DFT results

compound  symmetry  theory  energy of formation [eV per atom]
Nb2Co3Rh3  Im-3m  DFT (r2SCAN)  -0.3
Li8MgNi  P4mm, No. 99  DFT (r2SCAN)  0.0
Ba2CdHfO5  Ima2, No. 46  DFT (r2SCAN)  -2.9
ZrTiSi4(BH4)8F16  C222  r2SCAN+rVV10  -1.2